Simulation summary

trigonal copper dialuminide [P3̄m1], manganese at the copper position, site fraction 1/9 / DFT (PBEsol) / cell length a 2.826 Å / unit-cell parameter c 6.208 Å / ⟨d⟩ from the doped site to its 12 NNs 2.692 Å / relative change in volume per atom -0.429 %
trigonal GeSi₁₄C [P3m1], tin at the germanium position, site fraction 1/4 / DFT (PBEsol) / cell length a 3.759 Å / unit-cell parameter c 24.98 Å / ⟨d⟩ from the doped site to its 4 NNs 2.490 Å / relative change in volume per atom 0.790 %
orthorhombic CoAl₆ [Immm] / DFT (PBE) / cell length a 2.818 Å / length of lattice vector b 3.764 Å / unit-cell parameter c 19.67 Å / mass per unit volume 3.515 g/cm^3 / mean NN distance 2.642 Å / shortest interatomic distance 2.489 Å
rhombohedral CuAl [R3̄m] / DFT (PBEsol) / cell length a 2.746 Å / unit-cell parameter c 12.24 Å
hafnium(IV) selenide, free-standing 2D crystal / DFT (PBEsol) / cell length a 3.712 Å / mean NN distance 2.658 Å / out-of-plane distance between the outermost atoms 3.146 Å / average distance between Se and its 3 nearest neighbours 2.658 Å
cubic gallium(III) antimonide, sulfur at the antimony position, site fraction 1/16 / DFT (PBE) / cell length a 6.200 Å / ⟨d⟩ from the doped site to its 4 NNs 2.564 Å / relative change in volume per atom -0.986 %
trigonal Mo₂STe₃ [P3̄m1] / rev-vdW-DF2 / cell length a 3.441 Å / unit-cell parameter c 27.30 Å
α-Al2O3 [R-3c] / DFT (PBEsol) / cell length a 4.780 Å / unit-cell parameter c 13.03 Å / mass per unit volume 3.941 g/cm^3 / mean NN distance 1.864 Å / shortest interatomic distance 1.864 Å; vs experimental value: a = 4.75, c = 12.97 Å (corundum, hexagonal axes), density 3.97 g/cm³ (α (corundum), 298 K)